First-principles data

When ordered Mg0.25Hg0.75Te in #121 is calculated with r²SCAN+rVV10, the mean Bader basin volume (Mg) is 7.7 Å³, the mean Bader basin volume (Hg) is 29.8 Å³ and the mean Bader basin volume (Te) is 44.5 Å³. When Ba2CrAmO6 in #225 is calculated with r²SCAN+U, the mean Bader basin volume (Ba) is 21.8 Å³, the mean Bader basin volume (Cr) is 7.8 Å³, the mean Bader basin volume (Am) is 13.7 Å³ and the mean Bader basin volume (O) is 12.7 Å³. We ran r²SCAN+U+rVV10 on Cs2CuZnCl6 in I4/mmm and found that its mean Bader basin volume (Cs) is 34.2 Å³, its mean Bader basin volume (Cu) is 11.5 Å³, its mean Bader basin volume (Zn) is 11.2 Å³ and its mean Bader basin volume (Cl) is 27.8 Å³. We ran r2SCAN on CaRh6Si4 in #187 and found that its mean Bader basin volume (Ca) is 12.2 Å³, its mean Bader basin volume (Rh) is 16.9 Å³ and its mean Bader basin volume (Si) is 11.1 Å³. We ran r2SCAN on Ba2Pd6SiB in #166 and found that its mean Bader basin volume (Ba) is 23.7 Å³, its mean Bader basin volume (Pd) is 20.0 Å³, its mean Bader basin volume (Si) is 15.8 Å³ and its mean Bader basin volume (B) is 7.9 Å³. When RbBaNpS4 in I4mm is calculated with r²SCAN+rVV10, the mean Bader basin volume (Rb) is 28.1 Å³, the mean Bader basin volume (Ba) is 29.8 Å³, the mean Bader basin volume (Np) is 17.5 Å³ and the mean Bader basin volume (S) is 34.0 Å³. We ran r2SCAN on Ti2CAs in R3m and found that its mean Bader basin volume (Ti) is 9.3 Å³, its mean Bader basin volume (C) is 13.4 Å³ and its mean Bader basin volume (As) is 21.1 Å³. When YRuAl5 in #123 is calculated with r2SCAN, the mean Bader basin volume (Y) is 15.4 Å³, the mean Bader basin volume (Ru) is 38.2 Å³ and the mean Bader basin volume (Al) is 14.6 Å³. We ran r2SCAN on Ba2Ag in #62 and found that its mean Bader basin volume (Ba) is 42.4 Å³ and its mean Bader basin volume (Ag) is 51.6 Å³. We ran r2SCAN on Ba3SnNb2O9 in #164 and found that its mean Bader basin volume (Ba) is 23.4 Å³, its mean Bader basin volume (Sn) is 17.4 Å³, its mean Bader basin volume (Nb) is 9.0 Å³ and its mean Bader basin volume (O) is 14.0 Å³. We ran r²SCAN+rVV10 on KIn4I5 in I4/m and found that its mean Bader basin volume (K) is 22.4 Å³, its mean Bader basin volume (In) is 32.5 Å³ and its mean Bader basin volume (I) is 52.2 Å³. We ran r2SCAN on Y2ZrNi2 in #71 and found that its mean Bader basin volume (Y) is 17.6 Å³, its mean Bader basin volume (Zr) is 22.5 Å³ and its mean Bader basin volume (Ni) is 23.6 Å³. When Rb3Ce(AsO4)2 in #164 is calculated with r²SCAN+U, the mean Bader basin volume (Rb) is 25.8 Å³, the mean Bader basin volume (Ce) is 17.9 Å³, the mean Bader basin volume (As) is 7.9 Å³ and the mean Bader basin volume (O) is 17.8 Å³. When Ag3FeF7 in #8 is calculated with r²SCAN+U, the mean Bader basin volume (Ag) is 17.7 Å³, the mean Bader basin volume (Fe) is 7.3 Å³ and the mean Bader basin volume (F) is 12.9 Å³. When Mg5InGa4 in P4/mmm is calculated with r2SCAN, the mean Bader basin volume (Mg) is 6.8 Å³, the mean Bader basin volume (In) is 36.0 Å³ and the mean Bader basin volume (Ga) is 31.2 Å³. We ran r2SCAN on Ni2CuIn in Pmmn and found that its mean Bader basin volume (Ni) is 12.3 Å³, its mean Bader basin volume (Cu) is 12.1 Å³ and its mean Bader basin volume (In) is 14.9 Å³. When InICl2 in P-1 is calculated with r²SCAN+rVV10, the mean Bader basin volume (In) is 14.9 Å³, the mean Bader basin volume (I) is 45.7 Å³ and the mean Bader basin volume (Cl) is 31.8 Å³. When TlPbUCl6 in #163 is calculated with r²SCAN+U, the mean Bader basin volume (Tl) is 34.5 Å³, the mean Bader basin volume (Pb) is 24.7 Å³, the mean Bader basin volume (U) is 22.0 Å³ and the mean Bader basin volume (Cl) is 36.8 Å³. We ran r²SCAN+rVV10 on HfVSe4 in #12 and found that its mean Bader basin volume (Hf) is 12.8 Å³, its mean Bader basin volume (V) is 10.2 Å³ and its mean Bader basin volume (Se) is 29.5 Å³. When Ni(NH2SO3)2·4H2O in #2 is calculated with r²SCAN+U+rVV10, the mean Bader basin volume (N) is 13.0 Å³, the mean Bader basin volume (H) is 2.1 Å³, the mean Bader basin volume (Ni) is 9.1 Å³, the mean Bader basin volume (S) is 4.0 Å³ and the mean Bader basin volume (O) is 16.8 Å³. We ran r2SCAN on CaUO4 (calcium uranate) in #166 and found that its mean Bader basin volume (Ca) is 11.4 Å³, its mean Bader basin volume (U) is 13.6 Å³ and its mean Bader basin volume (O) is 12.8 Å³. We ran r2SCAN on SmRu2B2 in Fddd and found that its mean Bader basin volume (Sm) is 17.9 Å³, its mean Bader basin volume (Ru) is 17.6 Å³ and its mean Bader basin volume (B) is 9.9 Å³. When VRh6Ga5 in Cmmm is calculated with r2SCAN, the mean Bader basin volume (V) is 9.7 Å³, the mean Bader basin volume (Rh) is 16.5 Å³ and the mean Bader basin volume (Ga) is 11.0 Å³. When C22H12N4 in #2 is calculated with r²SCAN+rVV10, the mean Bader basin volume (C) is 10.3 Å³, the mean Bader basin volume (H) is 6.3 Å³ and the mean Bader basin volume (N) is 22.0 Å³.